Computed values

## amorphous In-Ga-Zn oxide (In:Ga:Zn = 1:2:1), O atom (bonded to 2 Ga and 1 Zn at 1.88 to 1.95 Å), defect-free, quenched sample 8
r2SCAN results
remark: such values missed their lab check; a learned potential made the glass
¹⁷O QCC (C_Q): 4.15 MHz
electric field gradient asymmetry parameter: 0.10

## Ge (Fd-3m), N on Ge's site at the 90° Shockley partial, Burgers vector 1/6⟨112⟩, line along ⟨110⟩, glide plane (111), core structure: glide set, with the double-period reconstruction, one defect per 16.1 Å of line
dielectric-dependent r²SCAN hybrid on r²SCAN geometries results
remark: the same calculation in r2SCAN missed its lab check in Si; an electronic state is unsure
E_b to the dislocation (q = -1, E_b > 0 attractive): 1.32 eV

## amorphous In-Ga-Zn-O (In:Ga:Zn = 2:1:2), In atom (bonded to 5 O; 3.16 Å from the defect) at interstitial H (charge +1; as a hydroxyl; nearest metals Zn at 2.5 Å, Zn at 2.5 Å, Ga at 2.5 Å, In at 2.7 Å and In at 3.2 Å)
r2SCAN results
remark: such values missed their lab check, which had only other elements; a learned potential made the glass
nuclear quadrupole interaction constant C_Q(¹¹⁵In): -259 MHz
electric field gradient asymmetry parameter: 0.85

## reaction Hf(NH3)(Cp)* → Hf(Cp)* + NH3* on Hf/N-terminated HfN(100)
harmonic transition-state theory on r²SCAN+rVV10//rev-vdW-DF2 results
remark: the same calculation in rev-vdW-DF2 missed its lab check on barriers; only an estimate, as no saddle converged
log10 k_fwd (s⁻¹) at 200 °C: 10.1
log10 k_fwd (s⁻¹) at 300 °C: 10.7
log10 k_fwd (s⁻¹) at 400 °C: 11.1
log10(k_rev/s⁻¹) at 300 °C, per site at unit coverages: 7.0

## hydroxylated wurtzite ZnO(0001), with 5.6 bridging OH per nm², band of the Mo-O stretch of OH bonded to Mo and Zn (mixed with the skeletal bend at Zn bonded to four O; one mode per cell) at the reacting site after the step O-H* + MoO2Cl2 → O-MoO2Cl* + HCl, 1.1 nm² cell
PBEsol results
remark: not checked against measurements; the slab has an unscreened polarization field; the product may have lower forms; rough, from few k-points
infrared intensity per cell, sum of the two in-plane polarizations: 370 km/mol

## Cu (Fm-3m), Ni-Cl pair (Ni on Cu's site and Cl on Cu's site), 108 atoms in the defect-free supercell
RPBE on rescaled r²SCAN geometries results
remark: the same calculation in r2SCAN missed its lab check on indium's pairs in Cu and Ag
binding energy (most stable structure identified, positive for attraction and negative for repulsion): 0.009 eV

## BAs (F-43m) with 6.25% of the B atoms replaced by Mg (2.3×10²¹ cm⁻³), neutral dopants arranged periodically, fixed undoped r2SCAN cell, without spin-orbit interaction
TASK on r²SCAN geometries results
remark: not checked against measurements
doping-induced valence band edge shift (aligned at the host cores): 0.404 eV
valence-band-edge spectral weight after doping: 79 %
magnesium character of the valence band edge: 2.1 %
energy shift of the bottom of the conduction band on doping, with the cores of the host atoms lined up: 0.174 eV
Bloch character retained by the conduction band edge: 90 %
magnesium character of the conduction band edge: 1.2 %

## reaction CH3OH* → CH3* + OH* on Ir(211) precovered with 1.6 (MeCp) per nm², A = 1.82 nm²
r²SCAN+rVV10//rev-vdW-DF2 results
remark: not checked against measurements
reaction energy for separately adsorbed reactants and products: -1.34 eV

## single K atom on freestanding 1H-phase TaS2 monolayer with two S vacancies on opposite faces at nearest sites, at its adsorption site
rev-vdW-DF2 results
shortest K–S interatomic distance: 3.46 Å

## the gas-phase abstraction Sn(CH3)4 + NH2 → Sn(CH2)(CH3)3 + NH3
PBE0-D3(BJ)//ωB97X-D3(BJ) results
remark: the same calculation in ωB97M-V missed its lab check on activation energies
activation enthalpy ΔH‡ at 298 K for the doublet pathway from isolated reactants: 18.4 kJ/mol

## amorphous HfO2 with 6.7 OH/nm², band of the bend of OH bonded to two Hf (mixed with the antisymmetric Hf-O stretch of O bonded to two Hf; the 4th highest in wavenumber of 6 such; 5 modes per cell) at the reacting site before the step O-H* + O-HfCl3* → (O)2HfCl2* + HCl (earlier: HfCl4 binds at O-H and loses Cl as HCl), simulation cell of 1.2 nm²
rev-vdW-DF2 results
remark: such values missed their lab check in r2SCAN+rVV10; one small patch, and a learned potential made the glass
harmonic freq. (intensity-weighted avg.): 787 cm^-1

## Zn-doped 3C-SiC (F-43m) with 3.12% of the Si sites substituted (1.5×10²¹ cm⁻³), neutral dopants arranged periodically, fixed undoped r2SCAN cell, without spin-orbit interaction
HSE06 on r²SCAN geometries results
remark: not checked against measurements; a negative gap means that bands overlap; its carriers are neither clearly free nor bound
computed occupied–unoccupied gap of the doped cell on the sampled k-grid: -0.228 eV

## wurtzite AlN (P63mc), C on N's site next to interstitial H, charge +1, Cs symmetry, local vibrational mode: the 2nd highest of 2, a bend or wag of H across its bond to C
PBEsol at r²SCAN's lattice results
remark: may lie within the host's longitudinal optical band
mode frequency (harmonic): 890 cm^-1

## transition state 3 in the aqueous-phase Hf–O scission of the HfO2 model cluster Hf(OH)3-OHf(OH)3 by H3PO4, 1 further explicit water, etchant at 1 mol/L, a path on which the metal first binds the new group; at this point: Hf-O forms
ωB97M-V/SMD//B3LYP-D4 results
Hf–O(leaving group) Wiberg bond index: 0.51
intrinsic atomic orbital (IAO) charge on the Hf center: 1.81 e
intrinsic atomic orbital (IAO) charge of the departing oxygen: -0.80 e
Hf-O WBO (bond being formed): 0.07

## amorphous In-Ga-Zn-O (In:Ga:Zn = 1:1:4), Ga atom (bonded to 4 O; 3.27 Å from the defect) at interstitial H (charge +1; as a hydroxyl; nearest metals Zn at 2.4 Å, Ga at 2.4 Å, Zn at 2.6 Å, In at 2.7 Å and Ga at 3.3 Å)
r2SCAN results
remark: not checked against measurements; a learned potential made the glass; includes a lasting rearrangement of the glass; without the cell's charged background, about 0.2 eV higher per unit of positive charge; with the core hole its sign may differ
initial-state gallium 1s core-electron binding energy minus its mean value in the film without defects: -0.48 eV
ΔE_B(Ga 1s, initial state) with respect to the same site in the defect-free cell: -0.13 eV

## gaseous TiCp(NMe2)3, name: (cyclopentadienyl)tris(dimethylamido)titanium
G0W0@ωB97X-D3(BJ)//ωB97X-D3(BJ) results
remark: not checked against measurements
negative of the energy of occupied level 7 relative to vacuum, counted from the highest, degenerate levels grouped: 12.5 eV
negative of the energy of occupied level 8 relative to vacuum, counted from the highest, degenerate levels grouped: 13.1 eV
negative of the energy of occupied level 9 relative to vacuum, counted from the highest, degenerate levels grouped: 13.4 eV
negative of the energy of occupied level 10 relative to vacuum, counted from the highest, degenerate levels grouped: 13.5 eV
negative of the energy of occupied level 11 relative to vacuum, counted from the highest, degenerate levels grouped: 14.5 eV
negative of the energy of occupied level 12 relative to vacuum, counted from the highest, degenerate levels grouped: 14.8 eV

## sinoite (Si2N2O), complex of silicon-site aluminum and silicon-site phosphorus (Al_{Si}–P_{Si}), charge -1, spin 1/2, about C1 symmetry, nucleus: P with 1 O at 1.61 Å and 3 N at 1.71 to 1.89 Å, part of the defect and with the most spin
PBEsol on HSE06 geometries results
remark: this charge is never the stable one
spin-up minus spin-down electron count in the atom's Voronoi cell: 0.412 electrons

## amorphous Ga-Zn oxide (Ga:Zn = 1:1), O atom (bonded to 1 Ga and 3 Zn; 2.57 Å from the defect) at an O vacancy (charge 0; the missing O was bonded to 2 Ga and 2 Zn; nearest metals Ga at 1.2 Å, Ga at 1.6 Å, Zn at 2.4 Å, Zn at 2.4 Å and Zn at 3.4 Å)
HSE06 on r²SCAN geometries results
remark: such values missed their lab check; a learned potential made the glass
¹⁷O QCC (C_Q): -3.15 MHz

## the reaction HCHO* → CH2* + O* on Si/Ti-terminated Ti5Si3(0001)
r²SCAN+rVV10//rev-vdW-DF2 results
remark: the same calculation in rev-vdW-DF2 missed its lab check; run without spin, with rev-vdW-DF2's change with spin added; the program warned about an electronic state
forward barrier E_a,fwd, referenced to the adsorbed reactant: 0.65 eV
apparent activation energy relative to the gas-phase reactant: -2.74 eV

## Al3Sc (Pm-3m), Mg on Al's site at the coherent twin boundary on (111), reflection twin, referenced to its site in the bulk
RPBE on rescaled r²SCAN geometries (VASP) results
remark: not checked against measurements; the reference site may not be converged
E_site at d = 0.0 Å from the fault center (neighbors: 8 Al, 4 Sc): 0.039 eV
E_site at d = 2.3 Å from the fault center (neighbors: 8 Al, 4 Sc): 0.015 eV

## the transition state of the gas-phase protolysis Zr(OH)3Cl + H2O → Zr(OH)4 + HCl, singlet path
ωB97X-D3(BJ) results
magnitude of the imaginary vibrational frequency: 236 cm^-1
net Hirshfeld charge on the first reactant moiety: 0.03 e

## additional S atom in a-TiN, in a single cell, at the most stable site, nearest Ti atoms at 2.43, 2.46, 2.47, 2.48, 2.52, 2.59 Å, bare DFT energy without ZPE
RPBE on rescaled r²SCAN geometries results
remark: not checked against measurements; a site's energy may be too low, if the glass itself settled; a most stable site has a host atom moved to another place, and a lower one may have been missed; a learned potential made the glass
solution energy E_sol at the lowest-energy site (per atom, referenced to triplet S2 gas): -2.29 eV

## VN (P-6m2), vacancy-mediated migration of manganese, replacing vanadium, with a vanadium-site vacancy as its partner
r2SCAN results
remark: not checked against measurements; activation energies built on it missed their lab check
in-plane migration barrier, (001) plane: 2.36 eV
upper limit on the migration energy for diffusion in all three dimensions: 2.67 eV
E_saddle,max (solute hops) − E_min (solute–vacancy pair): 1.73 eV

## Sc on S's site in free-standing monolayer 2H-MoS2
r²SCAN+rVV10+SOC results
remark: such values missed their lab check
(+1/0) level relative to the valence band maximum: 0.27 eV
(+1/0) level's depth below the conduction band minimum: 1.46 eV
(+1/0) charge transition level relative to the vacuum level: -5.85 eV
(0/-1) level relative to the valence band maximum: 1.41 eV
(0/-1) level's depth below the conduction band minimum: 0.32 eV
(0/-1) charge transition level relative to the vacuum level: -4.71 eV

## adsorbate-free Pt(111), Cl atom (in Cl2Si; bonded to Si; one of 2 alike) of reacted Si2Cl6 (split into Cl3Si (on Pt), Cl2Si (on Pt) and Cl (on Pt)), surface concentration Γ = 0.94 nm⁻²
r²SCAN on r²SCAN+rVV10 geometries results
remark: other products may be lower
Bader atomic charge q(Cl) in the electronic ground state: -0.72 e
Bader charge on core-ionised Cl, counting the hole's positive charge: -0.04 e
ΔN_Bader of the adsorbate (core-hole state minus ground state, overestimates charge transfer): 0.82
CLS_max − CLS_min for Cl 2p3/2 over like atoms (initial state): 0.24 eV

## a free-standing (001) film of 6 cation layers cut from antipolar orthorhombic (Pbca) ZrO2, indexed on a 10.1 × 5.3 × 5.1 Å cell, bare, doped with 2 N for O and 1 O vacancy per 53 Å² cell, dopants in the outermost cation layer
one-shot HSE06 on r²SCAN+rVV10 orbitals and geometries results
remark: the same calculation in r2SCAN+rVV10 missed its lab check; includes a lasting rearrangement of the host; the doped film is only metastable with the dopants in the middle; includes a rearrangement of a face with the dopants in the middle
dopant segregation energy with respect to the film centre (negative if favourable): -0.448 eV per N

## single hydrogen atom at an oxygen vacancy site in amorphous In-Sn-Zn oxide, cation ratio In:Sn:Zn = 1:1:1
HSE06 results
remark: a learned potential made the glass; not checked against measurements; leaves out levels buried in the valence band; some of its traps are shallow in r2SCAN, and may ionise in a larger cell
site-to-site spread (SD) of the occupied defect Kohn-Sham eigenvalue, charge state -1: 0.30 eV

## AlAs, complex of aluminum-site beryllium and arsenic-site oxygen (Be_{Al}–O_{As}), charge 0, C3v symmetry, local vibrational mode: the highest of 7, 2-fold degenerate
RPBE at r²SCAN's lattice results
harmonic wavenumber for a supercell of 64 lattice sites with single-k-point sampling: 578 cm^-1

## alpha-Al2O3 (R-3c), complex of oxygen-site carbon and aluminum-site hafnium (C_{O}–Hf_{Al}), charge 0, spin 1/2, about C1 symmetry, nucleus: Al with 5 O at 1.83 to 2.09 Å and 1 C at 1.94 Å, 1.94 Å from the atom with the most spin
DD-PBE0 on HSE06 geometries results
²⁷Al nuclear quadrupole coupling constant (NQCC): -12.4 MHz
spin-up minus spin-down electron count in the atom's Voronoi cell: 0.010 electrons

## one Se atom on free-standing monolayer 1H-MoS2 with two S vacancies, one in each face and as close as they can be
HSE06-D3(BJ) on r²SCAN+rVV10 geometries results
remark: r2SCAN+rVV10 missed the one such barrier measured; bonds of the sheet break open; only between two bound sites, not for getting free; assumes that the spin changes freely; partly strain, at r2SCAN+rVV10's lattice constant
activation barrier for migration from the landing site through the 2D layer: 3.27 eV

## amorphous indium gallium oxide with an atomic In:Ga ratio of 1:2, O atom (of a hydroxyl; neighbours Ga at 1.85 Å (which has 4 O), In at 2.35 Å (6 O), In at 2.49 Å (6 O); H at 1.013 Å; 1.01 Å from the defect) at interstitial H (charge +1; as a hydroxyl; nearest metals Ga at 2.4 Å, In at 2.8 Å, Ga at 2.8 Å, In at 3.0 Å and Ga at 3.1 Å)
r²SCAN ΔSCF results
remark: a learned potential made the glass; without the cell's charged background, about 0.2 eV higher per unit of positive charge
ΔBE(O 1s) relative to the O mean in the defect-free film: 1.23 eV

## clean TiN(100), ordered monolayer of the sulfonic acid C10H5F17O3S (R-SO3H → RSO3* + ½ H2, R = 1H,1H,2H,2H-perfluorodecyl), areal density 2.8 nm⁻², 1-molecule supercell
r²SCAN+rVV10 on rev-vdW-DF2 geometries results
remark: not checked against measurements
per-molecule reaction energy ΔE_r (from the uncoated surface and gaseous reactant, ΔE_r < 0 favorable): -3.84 eV
work function of the bare surface: 2.79 eV